Calculated properties

1. HfMnAuRh (space group F-43m), on the lattice of HfMnRuRh: OFR2 net moment 1.09 μB/atom